compound, symmetry, system, method, remark, result
Cu, No. 225, "ordered substitutional alloy with W occupying 1/16 of the Cu sites, neutral Cu15W cell of space group Im-3m, uniaxial tension along [110], other stress components relaxed", RPBE, not checked against measurements; earlier instabilities weren't tested, "theoretical tensile strength, taken at the first true-stress peak 4.04 GPa; engineering tensile strain at peak stress 7.5 %; relative change in ideal tensile strength (ITS) compared with the undoped material -8.9 %"
hydroxyl-covered wurtzite-type ZnO(0001) bearing 5.6 bridge-bonded OH groups per square nanometer, -, "C atom (in C7H19N2Sn; bonded to H, 2 C and Sn) of the adsorbed product of the step O-H* + Sn(iPr)(NMe2)3 → O-Sn(iPr)(NMe2)2* + HNMe2, coverage = 0.92/nm2", PBEsol ΔSCF on r2SCAN+rVV10 geometries, "its lab check passed, but had no case like this; the slab has an unscreened polarization field; the slab's own field lowers the top's lines by roughly 0.2 eV against the substrate's; the product may have lower forms", "C 1s BE (vs. E_vac of the adsorbate-free surface, one-point calibration to experiment) 288.24 eV"
amorphous indium zinc oxide with an atomic In:Zn ratio of 5:1, -, "O atom (bonded to 4 In; 3.34 Å from the defect) at interstitial H (charge -1; as a hydroxyl; nearest metals Zn at 2.5 Å, In at 2.7 Å, In at 2.9 Å, In at 2.9 Å and In at 3.1 Å)", HSE06 on r2SCAN geometries, "such values missed their lab check; a learned potential made the glass; it may ionize in a larger cell; metals trap two of the electrons, and in HSE06 such forms are almost never as stable as charge +1; includes a lasting rearrangement of the glass", nuclear quadrupole coupling constant C_Q of ¹⁷O 1.78 MHz
reaction Cu(hfac)(cod)* + H* → Cu(cod)* + Hhfac* on Al-terminated θ-CuAl2(001) precovered with 13.7 H per nm², -, "1.83 nm² cell, Hhfac: hexafluoroacetylacetone (enol), cod: 1,5-cyclooctadiene, hfac: hexafluoroacetylacetonate", optB88-vdW//rev-vdW-DF2, "the same calculation in rev-vdW-DF2 missed its lab check on clean surfaces' barriers; the surface itself rearranges; the layer rearranges into a higher form than its reference, and a lower one may exist; an adsorbed state may be short-lived; it may split as it lands; may include a further rebuilding of the surface; only an estimate, as no saddle converged", barrier height from the separately adsorbed reactants 2.30 eV
amorphous indium gallium oxide with an atomic In:Ga ratio of 1:5, -, "O atom (bonded to 3 Ga; to 1 In and 2 Ga without the defect; 3.83 Å from the defect) at an O vacancy holding one H (charge -1; as H on metal; the missing O was bonded to 1 In and 2 Ga; nearest metals In at 1.8 Å, Ga at 2.0 Å, Ga at 2.2 Å, Ga at 3.3 Å and Ga at 3.5 Å)", DFT (r2SCAN), "such values missed their lab check; a learned potential made the glass; metals trap two of the electrons, and in HSE06 such forms are almost never as stable as charge +1", nuclear quadrupole coupling constant C_Q of ¹⁷O 5.48 MHz; EFG asymmetry parameter η 0.30
NbAs, I41md, "free-standing 1.13 nm thick (112) film, 10 atomic layers, unlike faces with the top one Nb-terminated, with 3.2 H atoms/nm² adsorbed in an ordered layer on the top face, 300 K, current along [11-1]", DFT (r2SCAN), "not checked against measurements; magnetic here, unlike the bulk, perhaps spuriously; functionals differ widely on its moments; very sensitive to the Fermi level", ballistic electrical conductance per unit width with a rigid -0.2 eV shift of the Fermi level 1.63 G₀/nm; ballistic electrical conductance per unit width with a rigid -0.1 eV shift of the Fermi level 1.12 G₀/nm; ballistic electrical conductance per unit width with a rigid +0.1 eV shift of the Fermi level 1.72 G₀/nm; ballistic electrical conductance per unit width with a rigid +0.2 eV shift of the Fermi level 2.69 G₀/nm
titanium aluminum carbide (Ti2AlC), No. 194, "zirconium diffusing by the vacancy mechanism, substitutional on the Al site, paired with V_Al", RPBE on r2SCAN geometries, the same calculation in r2SCAN missed its lab check; an upper bound; diffusion in real samples may be far faster, "diffusion activation energy at the equilibrium vacancy concentration, bulk Al reference 3.60 eV"
amorphous gallium zinc oxide with an atomic Ga:Zn ratio of 1:1, -, "O atom (bonded to 1 Ga and 2 Zn; 3.66 Å from the defect) at an O vacancy (charge +2; the missing O was bonded to 2 Ga and 1 Zn; nearest metals Ga at 1.8 Å, Zn at 2.5 Å, Ga at 2.6 Å, Ga at 2.7 Å and Ga at 3.4 Å)", DFT (r2SCAN), "not checked against measurements; a learned potential made the glass; includes a lasting rearrangement of the glass; without the cell's charged background, about 0.2 eV higher per unit of positive charge; with the core hole its sign may differ", "O 1s binding energy shift without final-state effects, relative to the O average in the defect-free film -0.17 eV; O 1s binding energy shift in the initial-state approximation, relative to the same atom without the defect 0.08 eV"